Simulation summary

Task: estimate the DFT-r2SCAN result for PrYCu2O4 in P-3m1.
Answer: distance between the nearest copper and oxygen atoms 1.80 Å, distance between the nearest yttrium and oxygen atoms 2.32 Å and distance between the nearest praseodymium and oxygen atoms 2.39 Å

Q: What does DFT-r2SCAN give for CaPt4Ga2 in P42/mnm?
A: The distance between the nearest platinum and gallium atoms is 2.53 Å and the distance between the nearest calcium and gallium atoms is 3.01 Å.

Task: estimate the DFT-r2SCAN result for Y4Cu3Ga in Pmm2.
Answer: shortest Cu–Cu distance 2.62 Å, distance between the nearest copper and gallium atoms 2.67 Å and distance between the nearest yttrium and copper atoms 2.86 Å

Task: estimate the r2SCAN+rVV10 result for Ba3Mg2Bi2Sb2 in C2/m.
Answer: shortest Sb–Sb distance 2.85 Å, distance between the nearest magnesium and bismuth atoms 2.93 Å and distance between the nearest barium and bismuth atoms 3.51 Å